Ta on Ti's site in rutile TiO2 (P42/mnm) was studied in r2SCAN meta-GGA, where its unpaired electrons (charge +1) equals 0.0 and its unpaired electrons (charge 0) equals 1.

the gas-phase ion-pair formation e⁻ + SnH2(iPr) → SnH2⁻ + iPr⁺ + e⁻ was studied in ωB97M-V//ωB97X-D3(BJ) (remark: not checked against measurements), where its thermochemical threshold energy at 0 K equals 7.49 eV.

Within r2SCAN+rVV10, the etch step (*O)3Ge(OH) + HF(g) + H2O(g) → (*O)3GeF + H2O(g) + H2O(g) (HF replacing OH, with H2O as the proton's relay; Ge in place of the reacting Si atom) on α-cristobalite SiO₂(101) at a single-silanol coverage of 4.9 groups/nm² (A_cell = 1.63 nm²) is found to have a zero-point correction to the activation barrier (from the adsorbed state) of -0.05 eV, a zero-point correction to the transition-state energy (relative to the separated reactants) of 0.14 eV, a zero-point correction to the co-adsorption energy of both molecules before reaction of 0.19 eV and a zero-point correction to the reaction energy (from the separated reactants to the separated products) of 0.01 eV.

The reaction Al-O + NH3 → Al-NH2 + H-O of one molecule with one Al-O bond in Zr₂Al₂O₇ with an amorphous structure (for the bond with the lowest-energy transition state found) was studied in r2SCAN on r2SCAN+rVV10 geometries (remark: barely checked against measurements; a learned potential made the glass; probably about 0.2 eV too low, to judge by coupled cluster on molecules; the search is unsure in glasses with a metal; the attacked bond doesn't fully break), where its activation barrier (from the molecule's lowest state beside the bond) equals 1.30 eV.

the gas-phase dissociative ionization e⁻ + BCl2(OtBu) → BCl2⁺ + OtBu + 2 e⁻ was studied in PBE0-D3(BJ)//ωB97X-D3(BJ) (remark: not checked against measurements), where its thermochemical threshold energy at 0 K equals 13.04 eV.

Within rev-vdW-DF2 on r2SCAN+rVV10 geometries, isolated Fe atom on defective free-standing ML 1T-SnS₂ (one V_S, upper S sublayer) (remark: not checked against measurements) is found to have a barrier to pass through the sheet from where it lands (from above) of 0.54 eV, a barrier to pass through the sheet from where it lands (from below) of 1.33 eV and a barrier to pass through the sheet from its deepest site of 1.75 eV.

adsorbed cyclo-CCCH(O)CHCH on the (101̄5) surface of ruthenium was studied in RPBE//rev-vdW-DF2 (remark: the same calculation in rev-vdW-DF2 missed its lab check), where its formation energy (against H2O(g), CH4(g) and H2(g)) equals 7.34 eV.

A substitutional P impurity at the N site in Si₂CN₄ (Aea2) (lattice site of multiplicity 8 and Wyckoff letter b, bonded to 1 C, bond lengths averaging 1.21 Å) was studied in r2SCAN meta-GGA (remark: this charge state isn't settled), where its distance from the P atom to its nearest neighbour, C (charge -2) equals 1.78 Å and its displacement of the P atom from the lattice site (charge -2) equals 0.54 Å.